Task: estimate the r2SCAN+U with the gap of HSE06, with independent particles result for Sr2GaSbO6 in I4/m.
Answer: film's extinction coefficient k at 193 nm 0.25 and film's refractive index n at 193 nm 2.13

Q: What does r2SCAN meta-GGA give for hexagonal Nb2BS in P6_3/mmc?
A: The calculated band gap is 0.00 eV.

Q: What does DD-r2SCANH give for monoclinic Ca5Si2N6 in C2/c?
A: The excess of the least direct gap over the band gap by DD-r2SCANH is 0.21 eV.

Task: estimate the G0W0 from r2SCAN result for rhombohedral zinc indium tin oxide ZnIn2SnO6 in R3.
Answer: calculated excess of the least direct gap over the band gap by G0W0, before the exciton 0.06 eV